{"compound": "Ba2CaNi3O6", "space_group": "Fmmm", "method": "PBE+U", "lattice parameter a [angstrom]": 8.626, "lattice parameter b [angstrom]": 11.63, "length of lattice vector c [angstrom]": 14.44}
{"compound": "simple cubic elemental antimony", "system": "at 3 GPa", "method": "rSCAN", "mean density of states in a window of roughly ±0.2 eV centred on EF [states/eV per atom]": 0.453, "mean Fermi velocity ⟨vF⟩ [10⁵ m/s]": 16.34}